DFT results

| Crystal | Space group | Case | Functional | Result |
|---|---|---|---|---|
| scheelite-type KTcO4 | I41/a | - | HSE | computed energy band gap 4.72 eV |
| (001) Hf2GeSiAs2 surface | P-4m2 | - | r²SCAN | surface energy γ 0.83 J/m^2 |
| W3VC4 | P63/mmc | - | GGA-PBEsol | elastic shear modulus 267 GPa; Young's modulus (Y) 649 GPa |
| AlSrLiN2 | P2/m | - | HSEsol | formation energy from the elements -0.98 eV atom⁻¹ |
| MgSiF6 (magnesium hexafluorosilicate) | Fm-3m | - | r²SCAN | formation energy from the elements -3.60 eV atom⁻¹ |
| Be7HgTe8 | F-43m | - | r²SCAN+rVV10 | mass per unit volume 5.55 g/cc; E_compound − E_competing phases 43 meV atom⁻¹; E_coh per atom 3.37 eV atom⁻¹ |
| Zr11Hf24Bi2Ge11O96 | Imm2 | - | r²SCAN | formation energy from the elements -3.21 eV atom⁻¹ |
| NiY2Lu | Pnma | - | r²SCAN | elastic shear modulus 19 GPa; Young's modulus (Y) 50 GPa |
| Ta6Nb2PbSnB8 | Imm2 | - | r²SCAN | volume per atom 13.1 Å³ per atom |
| InCsO2 | I-42d | - | r²SCAN | formation energy from the elements -1.68 eV atom⁻¹ |
| Re2BC | P-3m1 | - | a learned potential, on a structure that the potential relaxed and DFT didn't | MLIP-relaxed volume (no DFT relaxation) 10.13 Å³ per atom; MLIP formation energy (MLIP-relaxed structure, no DFT relaxation) -0.133 eV atom⁻¹; energy relative to competing phases from a machine-learning potential, on a geometry optimized with the potential but not with DFT 46 meV atom⁻¹ |
| (001) PbVO4H surface | P-1 | - | r²SCAN+rVV10 | surface energy γ 0.34 J/m^2 |
| BiAlO3 | Pmc21 | (010) surface | r²SCAN | surface energy γ 0.85 J/m^2 |
| SnGe7Si2 | P21 | - | HSE | computed lowest direct bandgap 0.62 eV; computed band gap including spin-orbit coupling 0.52 eV |
| AlCd2CuTe4 | I-42m | - | r²SCAN | magnetization M 0.00 μB/atom |
| (110) GaFeNb4 surface | P4/mcc | - | r²SCAN | surface energy γ 2.39 J/m^2 |